Computed values

crystal; space group; theory; wavenumber of the lowest-lying optical phonon at the Brillouin zone centre (negative if imaginary) [cm^-1]
VAgZn₂; P4/mmm; PET-OMAD-S (machine-learned potential); 95.51